Q: What does PBEsol+SOC give for cubic Ir$_{3}$Fe in Pm-3m, No. 221 (+1.6% strain along [001], no Poisson relaxation)?
A: The average DOS within approximately ±0.4 eV of the Fermi level is 1.103 states/eV per atom, the largest local spin magnetic moment μ$_{spin}$ is 2.328 μ_B and the maximum absolute m$_{orb}$ over all atomic sites is 0.111 μ_B.

Task: estimate the rVV10 result for RhC4N2H4Br2 in Cmmm.
Answer: average DOS within approximately ±0.4 eV of the Fermi level 0.133 states/eV per atom, spin polarisation of the electronic states near the Fermi level 36.13 % and largest local spin magnetic moment μ$_{spin}$ 0.574 μ_B

Q: What does MS-B86bl give for tetragonal Cr$_{8}$VTaHf$_{2}$ in P-4m2, No. 115?
A: The average DOS within approximately ±0.4 eV of the Fermi level is 0.723 states/eV per atom.

Task: estimate the r²SCAN result for monoclinic InB$_{5}$N$_{3}$P$_{3}$ in Cm, No. 8 (using the GaB$_{5}$N$_{3}$P$_{3}$ cell parameters).
Answer: average DOS within approximately ±0.4 eV of the Fermi level 0.151 states/eV per atom